Simulation summary

We ran DFT-r2SCAN on orthorhombic Bi2Al2Cr2O9 (bismuth aluminum chromium oxide) [Pbam] and found that its average volume per atom is 12.6 Å^3/atom. When hexagonal intermetallic YAuZn [P63/mmc] is calculated with DFT-PBE, the E_f is -0.70 eV atom⁻¹.